Computed values

Q: What does HSE06 ΔSCF on r2SCAN+rVV10 geometries give for a C atom (bonded to O and 2 C; one of 2 alike) of intact adsorbed acetylacetone (enol) on fluorinated (001) surface of monoclinic HfO2 with a bridging F coverage of 7.6 nm⁻² (coverage 0.95 per nm²) (remark: not checked against measurements; one of several forms of this termination; the surface is metastable, as it has a lower form; less sure, as electrons probably drifted into a level that the hole pulls down)?
A: The core-electron binding-energy shift of C 1s relative to C bonded to O and 2 C in Hacac vapour, C–O 1.25 Å, C–C 1.43 to 1.50 Å is 0.67 eV.

Q: What does r2SCAN ΔSCF on r2SCAN+rVV10 geometries give for a C atom (in C2H7O3Si; bonded to 3 H and O; one of 2 alike) of the adsorbed product of the step O-Si(nPr)(OMe)2* + H2O → O-Si(OH)(OMe)2* + C3H8 (earlier: Si(nPr)(OMe)3 binds at O-H and loses OMe as MeOH) on hydroxylated α-cristobalite SiO2(101) (single silanols, 4.9 OH/nm²) (coverage 0.61 per nm²) (remark: not checked against measurements; the product may have lower forms)?
A: The core-level C 1s binding-energy shift (relative to C bonded to 3 H and O in gaseous Si(nPr)(OMe)3, a mean over 3 such atoms) is -0.04 eV, the initial-state part of the C 1s shift (relative to C bonded to 3 H and O in gaseous Si(nPr)(OMe)3, a mean over 3 such atoms) is 0.54 eV and the final-state (screening) part of the C 1s shift (relative to C bonded to 3 H and O in gaseous Si(nPr)(OMe)3, a mean over 3 such atoms) is -0.58 eV.